Simulation summary

| Crystal | Functional | Remark | Surface reaction energy ΔE, each adsorbate in its own cell [eV] |
|---|---|---|---|
| decomposition of surface-bound CH<sub>2</sub>NH to surface-bound CHNH and hydrogen adatom on Mo(111) | r²SCAN+rVV10//rev-vdW-DF2 | not checked against measurements | -0.14 |
| CHNC(CH₃)NC* + O* → CNC(CH₃)NC* + OH* step on the (0001) surface of Ru | optB88-vdW//rev-vdW-DF2 | not checked against measurements | 0.48 |